compound	symmetry	system	method	remark	result
cubic Sc2O3	Ia-3, #206	H at an interstitial site, charge +1, atom: Sc with 6 O at 2.06 to 2.20 Å and 1 H at 2.15 Å, 2.1 Å from the defect	r²SCAN	-	Bader charge of Sc (ground state) 2.05 e; change in the Bader charge of Sc (from the perfect crystal) -0.02 e
Si-doped antipolar orthorhombic Pbca HfO2 with 6.25% of the cation sites occupied by Si	-	clamped to the polar phase's (111) plane at -3% biaxial strain, in its own lowest orientation, one quasi-random Hf30Si2O64 cell	HSE06 on r2SCAN+rVV10 geometries	not checked against measurements	calculated band gap (counting any defect levels) 5.67 eV
a-SiO2 slab with 4.1 surface OH per nm²	-	reaction [C5H13O2Si]* + Ru(PhEt)(Et-chd) → [C5H13O2Si]Ru(PhEt)* + Et-chd (Ru(PhEt)(Et-chd) = (1-ethyl-1,4-cyclohexadiene)(ethylbenzene)ruthenium) at a full inhibitor layer of trimethoxy(propyl)silane (bound by Si(nPr)(OMe)3 + H* → SiC5H13O2* + CH4O; 2.8 per nm²), 1.45 nm² cell	optB88-vdW//r2SCAN+rVV10	not checked against measurements; one patch of a glass that a learned potential made; the slab has a lower form	reaction energy (from the separated reactants to the separated products) 2.30 eV
CH3C(CH)N(ads) → CH3C(C)N(ads) + H(ads) on the Mo(321) surface	-	-	RPBE//rev-vdW-DF2	-	activation barrier from the adsorbed reactant 0.72 eV
two adjacent S vacancies on the same face of suspended single-layer 1T-PtS2	-	-	r2SCAN+rVV10	-	most stable charge with Fermi level in mid gap 0.00 e
bare (111) face of Cu	-	one impact of a neutral 5 eV H atom, incident along the normal, on a line that passes 0.71 Å from Cu at the top and 1.90 Å from Cu at the top, slab at 0 K	r2SCAN molecular dynamics	the total energy wasn't well conserved; the error in the total energy is over a tenth of the energy lost; one trajectory, not a mean; leaves out the loss to the electrons, which may be larger	kinetic energy of the atoms that stay (at the run's end, after 84 fs) 0.15 eV; gain in potential energy (at the run's end, after 84 fs) 0.18 eV; energy carried off by the damping that stands for the surrounding solid (at the run's end, after 84 fs) 0.01 eV
the aqueous cleavage of the V-O bond of VO(OH)2-OVO(OH)2 (a cluster model of V2O5) by HF2⁻	-	3 further explicit waters, etchant at 1 mol/L, an alternative to the lowest path found, a path on which the metal first binds the new group	r2SCAN-D4/SMD//B3LYP-D4	this method missed its lab check; the metal has fewer neighbors than in many solids, so may react far more easily than its film; the metal may hold too few waters; ωB97M-V's barriers on metals are below measured ones; forms with a further bridge, which can be much lower, were left out	Gibbs energy barrier at 25 °C (largest rise from the reactants or any minimum reached first) 30.1 kJ/mol
H-H bond scission in adsorbed H2 to give 2 H* on Ir(111) precovered by 23.3 B nm⁻²	-	1.03 nm² cell	RPBE//rev-vdW-DF2	the search may have missed a lower arrangement of the layer; the clean surface's value is doubtful	energy of the transition state less that on the clean surface, both relative to the gas 0.17 eV
amorphous Ga2O3 (a-Ga2O3)	-	O atom (bonded to 3 Ga at 1.85 to 2.01 Å) (the higher in coupling of 2 such), defect-free, quenched sample 4	LAK on r2SCAN geometries	such values missed their lab check; a learned potential made the glass	quadrupole coupling C_Q of ¹⁷O 4.17 MHz
HfSiO4	I41/amd	vacancy of O, charge +1, spin 1/2, about Cs symmetry, nucleus: O with 1 Si at 1.61 Å and 2 Hf at 2.22 to 2.23 Å, 1.61 Å from the atom with the most spin	HSE	this charge is never the stable one	isotropic ¹⁷O hyperfine coupling a -53.1 MHz; axial ¹⁷O hyperfine coupling b (A∥ = a + 2b) -13.6 MHz; quadrupole coupling eQVzz/h of ¹⁷O 3.74 MHz; field-gradient asymmetry η 0.85; net spin on the atom (in its Voronoi cell) 0.085 electrons; net s spin on the atom (in its PAW sphere) 0.006 electrons
clean C54 TiSi2(001) surface	-	surface Ti atom (bonded to 8 Si, and to N of the adsorbate; level with the adsorbate-free surface's top heavy atom; one of 2 alike) beside intact adsorbed benzotriazole, coverage 0.64 per nm²	r2SCAN ΔSCF on r2SCAN+rVV10 geometries	its lab check passed, but had no case like this; the thin slab distorts; the surface is metastable, as it has a lower form	core-level Ti 2p3/2 binding-energy shift (relative to the substrate's own line) 0.61 eV; initial-state part of the Ti 2p3/2 shift (relative to the substrate's own line) 0.93 eV; final-state (screening) part of the Ti 2p3/2 shift (relative to the substrate's own line) -0.32 eV
HCN(ads) → CN(ads) + H(ads) on Al-terminated θ-phase CuAl2(001)	-	-	rev-vdW-DF2	not checked against measurements; the surface itself rearranges	reaction energy (each species adsorbed separately) 0.53 eV
AlN(0001) with 3/4 ML NH2 and 1/4 ML NH3 on the top-layer Al atoms	-	bis(dimethylamino)dimethylsilane adsorbed, 1.00 nm² cell	HSE06-D3(BJ)//r2SCAN+rVV10	not checked against measurements; the polar slab has an unscreened field	molecular adsorption energy (negative if bound) -0.60 eV
electron-impact fragmentation of BCl2(OSiH3) gas into the positive ion BCl2⁺ and the negative ion SiH3O⁻	-	-	r2SCAN-D4//ωB97X-D3(BJ)	not checked against measurements	thermochemical threshold energy at 0 K 10.45 eV
RuCp2 adsorbed on bare RuAl(110)	-	coverage 1.00 per nm², reacted: split into RuC10H9 (on Al and Ru) and H (on Ru), 2 Ru-C and 1 C-H bonds opened	r2SCAN+rVV10	this method missed its lab check; other products may be lower	reactive adsorption energy from the gas (negative if exothermic) -2.52 eV
(1 1 10) symmetric tilt grain boundary with tilt axis [1-10] in C11b WSi2	-	-	RPBE	not checked against measurements	work of separation 2.66 J/m²
yttrium- and cerium-doped Pca2_1 Hf0.5Zr0.5O2 with the two dopants on 6.25% and 3.12% of the cation sites respectively and 1.56% of the O sites vacant for charge compensation	-	stress-free, one quasi-random Zr15Hf14Y2CeO63 cell, single domain, axis 1 the long one and 3 along the polarization as counted from fluorite	r²SCAN	not checked against measurements	piezoelectric constant d33 -1.7 pm/V; piezoelectric constant d31 -2.6 pm/V; piezoelectric constant d32 -2.6 pm/V; piezoelectric constant d15 -2.5 pm/V; piezoelectric constant d24 7.9 pm/V; piezoelectric constant d33,f of a clamped film (along c) -3.29 pm/V
aqueous deprotonation step [Ge(C6H5O7)(OH)2(H2O)]⁻ → [Ge(C6H4O7)(OH)2(H2O)]²⁻ + H⁺	-	ligand, in any protonation state: citrate	r2SCAN-D4/SMD//B3LYP-D4 with no outer waters and a literature proton hydration energy	the same calculation in ωB97M-V/SMD missed its lab check; the method's mean absolute error on like measurements is 4.0 log units	pKa at 25 °C 6.6
CpRh(η4-C4H6)/H2O2 thermal ALD process for Rh on Rh(111)	-	doses: 10 Pa for 2 s then 100 Pa for 10 s, with 5 s purges	a mean-field microkinetic model on rev-vdW-DF2 (worse than guessing on published processes)	this model missed its lab check; depends on steps whose barriers are unknown; the precursor already loosens a ligand as it lands; the model has no sink for the precursor's carbon, so any that stays limits growth; no growth of Rh, with solid C favoured; that may be false, as this functional puts deposition too far uphill	net Rh growth per cycle (100 °C) 0.00 atoms/nm²
reduced-density amorphous InGaZnO4 (ρ = 4.75 g cm⁻³)	-	O atom (bonded to 3 Ga; to 1 In and 3 Ga without the defect; 3.65 Å from the defect) at interstitial H (charge -1; as H on metal; nearest metals Zn at 1.6 Å, In at 2.1 Å, Zn at 2.1 Å, Ga at 3.0 Å and In at 3.2 Å)	LAK on r2SCAN geometries	such values missed their lab check; a learned potential made the glass; usually not the lowest form at this charge	quadrupole coupling C_Q of ¹⁷O 4.72 MHz
gaseous CoF2	-	name: cobalt difluoride	ωB97M-V//ωB97X-D3(BJ)	not checked against measurements	vertical ionization energy 11.48 eV; adiabatic ionization energy 11.25 eV; vertical electron affinity 1.87 eV; adiabatic electron affinity 1.95 eV; anion vertical detachment energy 2.05 eV
a-TiO2 slab with 4.1 surface OH per nm²	-	MoO2Cl2 adsorbed on a full inhibitor layer of butanethiol (bound by BuSH + OH* → C4H9S* + H2O; 2.7 per nm²), 1.46 nm² cell	transition-state theory on rev-vdW-DF2//r2SCAN+rVV10	not checked against measurements; one patch of a glass that a learned potential made; with estimated vibrations	Arrhenius activation energy of molecular desorption (400 °C) 1.10 eV; log10 of the rate constant of molecular desorption in s⁻¹ (250 °C) 7.2; log10 of the rate constant of molecular desorption in s⁻¹ (400 °C) 9.6; log10 of the rate constant of molecular desorption in s⁻¹ (550 °C) 11.1
amorphous indium zinc oxide with an atomic In:Zn ratio of 1:1	-	In atom (bonded to 6 O; 3.87 Å from the defect) at an O vacancy (charge +2; the missing O was bonded to 2 In and 1 Zn; nearest metals In at 2.0 Å, In at 2.1 Å, Zn at 2.8 Å, Zn at 3.3 Å and Zn at 3.5 Å)	LAK on r2SCAN geometries	such values missed their lab check, which had only other elements; a learned potential made the glass	quadrupole coupling C_Q of ¹¹⁵In -148 MHz
monoclinic HfO2	P21/c	interstitial Hf, net spin 0 μB at charge +4 and 1 μB at charge +3	DD-r2SCAN	an unsure charge correction; from an extrapolated curve; such barriers missed their lab check, and real ones can be far lower	classical capture barrier from the configuration-coordinate curves (electron capture at charge +4) 1.22 eV
one Br atom on free-standing monolayer h-BN with a four-atom hole (one N and its three neighbours) whose 6 rim atoms are replaced by O	-	-	r2SCAN+rVV10	barely checked against measurements; a site away from the opening is lower	binding energy (at its deepest site, against the free atom, positive if bound) 0.32 eV; energy relative to ½ Br2 (at its deepest site) 0.84 eV; energy relative to an adatom on the pristine sheet (at its deepest site) 0.20 eV
amorphous mixed oxide of indium, gallium and zinc in the atomic proportions 4:2:3	-	O atom (bonded to 3 In; 2.97 Å from the defect) at interstitial H (charge -1; as H on metal; nearest metals In at 1.8 Å, Ga at 2.3 Å, Ga at 2.7 Å, Zn at 2.8 Å and Zn at 3.0 Å)	r²SCAN	such values missed their lab check; a learned potential made the glass; usually not the lowest form at this charge	quadrupole coupling C_Q of ¹⁷O 5.39 MHz; field-gradient asymmetry η 0.09
isolated B⁰–Re⁰ atom pair	-	lowest electronic state found, relative to the separate atoms	scalar-relativistic CCSD(T)	not checked against measurements	interaction energy (0.5 Å apart) 583.3 eV; interaction energy (0.6 Å apart) 326.9 eV
binding of the C3H3N2⁻ anion to [Sn(H2O)5]²⁺ yielding [Sn(C3H4N2)(OH)(H2O)]⁺ + 3 H2O in water	-	ligand, in any protonation state: imidazole	LC-ωPBE-D3(BJ)/SMD//B3LYP-D4 with no outer waters	the same calculation in ωB97M-V/SMD missed its lab check; the method's mean absolute error on like measurements is 8.8 log units	log10 of the binding constant at 25 °C 26.8
W	Im-3m, #229	substitutional Ru on the W site at the 1/2⟨111⟩ screw dislocation, Burgers vector 1/2⟨111⟩, line along ⟨111⟩, one defect per 8.2 Å of line	GGA-PBEsol	the same calculation in r2SCAN missed its lab check	binding energy to the dislocation (positive if they attract) 0.77 eV
F/a-Al2O3 at 7.2 F atoms nm⁻²	-	surface Al atom (bonded to F and 4 O, and to F of the adsorbate; 3.4 Å below the adsorbate-free surface's top heavy atom) beside reacted SiF4 (split into F3Si (on Al, F and O) and F (on Al)), coverage 0.90 per nm²	r2SCAN on r2SCAN+rVV10 geometries	one small patch, and a learned potential made the glass; the surface is metastable, as it has a lower form; other products may be lower	Bader charge of Al (ground state) 2.53 e; Bader charge of Al (with the core hole, counting its charge) 3.02 e
oxygen-vacancy–fluorine complex near the interface of an amorphous Al2O3 film on amorphous InGaZnO4	-	6.4 Å into the amorphous InGaZnO4 from interface 1	HSE	one site in one model; the defect moves or rebonds away from this site; a lower structure may be missing; not checked against measurements	binding energy (positive if bound) relative to interstitial F 6.3 Å into the amorphous InGaZnO4 (Fermi level at the VBM of amorphous InGaZnO4) -2.14 eV; binding energy (positive if bound) relative to interstitial F 6.3 Å into the amorphous InGaZnO4 (Fermi level at mid-gap of amorphous InGaZnO4) 0.48 eV
gaseous tricarbonyl(methylcyclopentadienyl)manganese (Mn(MeCp)(CO)3)	-	O atom (bonded to C; one of 3 alike), isolated molecule	RPBE ΔSCF on r2SCAN+rVV10 geometries	its lab check passed, but lacked some of these elements	core-level O 1s binding energy (from the vacuum level, calibrated to one measured line) 538.56 eV; core-level O 1s binding-energy shift (relative to O bonded to 2 H in gaseous H2O) -1.34 eV